r2SCAN meta-GGA gives ruthenium metal (#225) (stretched along [111] with all other stress components relaxed to a constant 8 GPa hydrostatic pressure, stress and strain in excess of their hydrostatic values) (remark: not checked against measurements; approximate; only a few wavevectors were tested) a true stress at the first instability (by a soft phonon) of 24.9 GPa and an engineering tensile strain at the first instability of 4.3 %.